Calculated properties

With DFT-LDA, we obtain for AsLa2Se (space group P4/mmm) a density of states within about 0.2 eV of the Fermi energy of 0.339 states/eV per atom, a ⟨vF⟩ of 7.574 10⁵ m/s, a modulus of rigidity (Hill average) of 45.34 GPa, a VRH-averaged elastic modulus E of 114.7 GPa, a C11 of 137.1 GPa and a C12 of 83.47 GPa.